Computed values

RPBE predicts that interstitial C atom at the asymmetric Σ75 interface joining (3 4̄ 0) and (2 1̄1 10) faces of fcc Rh grains, 52.2° misorientation (rank 45 among 141 sites, lowest MLIP energy first, solute density 0.92 nm⁻²) (remark: not checked against measurements) has a segregation energy, E_seg = E(segregated) − E(most stable site in bulk Rh) of -0.16 eV.